Simulation summary

Task: estimate the r2SCAN+rVV10 result for MoGe2 (100) grown on BPO4 (100) (remark: this method failed a lab check: work of separation).
Answer: interfacial work of separation 0.175 J m-2

Q: What does r2SCAN+rVV10 give for ScVO4 (101) grown on hexagonal CuAlO2 (10-10)?
A: The interfacial work of separation is 0.903 J m-2, the shortest interatomic distance across the interface is 1.89 Å and the interfacial dipole energy is -1.44 eV.

Q: What does r2SCAN+rVV10 give for Pnma PtSi(011) on Fdd2 Au2O3(010) (remark: this method failed a lab check: work of separation)?
A: The interfacial work of separation is 3.43 J m-2.

Q: What does r2SCAN+rVV10 give for Sn (101) grown on YAg (111), coincidence cell 4?
A: The interfacial work of separation is 2.21 J m-2, the shortest interatomic distance across the interface is 2.88 Å and the work function of Sn minus that of YAg is 1.41 eV.

Task: estimate the r2SCAN+rVV10 result for Fm-3m ThSe(100) on P63/mcm Hf5Al3N(10-10).
Answer: interfacial work of separation 1.57 J m-2, shortest interatomic distance across the interface 2.73 Å and work function of ThSe minus that of Hf5Al3N -1.94 eV

Q: What does r2SCAN+rVV10 give for Ta3AlC2 (0001) grown on Al (110), coincidence cell 3?
A: The interfacial work of separation is 3.84 J m-2, the shortest interatomic distance across the interface is 2.68 Å and the work function of Ta3AlC2 minus that of Al is 0.857 eV.

Q: What does r2SCAN+rVV10 give for Pd5B2 (100) grown on GeSb2Te4 (0001) (remark: this method failed a lab check: work of separation)?
A: The interfacial work of separation is 1.50 J m-2.

Task: estimate the r2SCAN+rVV10 result for Cmcm ZrSi(010) on Im-3m W(111), fit 4.
Answer: interfacial work of separation 3.83 J m-2, shortest interatomic distance across the interface 2.55 Å and work function of ZrSi minus that of W 0.302 eV